Computed values

| Formula | Symmetry | System | expt. | Method | Remark | Hole effective mass (harmonic mean over directions) [m_0] |
|---|---|---|---|---|---|---|
| carbon bisulfide | Cmce | at 0.5 GPa | - | r2SCAN+D3(BJ) | doubtful | 1.077 |
| ordered Zr0.75Ti0.25Se2 | P-43m | - | - | HSE06 hybrid DFT | doubtful | 0.538 |
| PbRuO3 | P21/m | at 2 GPa | - | rVV10 | - | 0.508 |
| rocksalt zinc monoxide | Fm-3m | -1.5% uniaxial strain along [111] | unstrained ZnO (wurtzite, P63mc): hole mass = 0.59 m_e | TASK | doubtful | 0.794 |
| Zn2Al2N2SO | Pm | on the lattice of Zn2Ga2N2SO | - | vdW-DF-C09 | - | 0.527 |
| NaMgBiI6 | P312 | - | - | DFT-LDA | doubtful | 1.165 |
| C8H4N2O2 | P21/c | - | - | DFT-LDA | - | 2.801 |
| C16H4F6N2S2 | P-1 | - | - | r2SCAN+D3(BJ) | doubtful | 5.962 |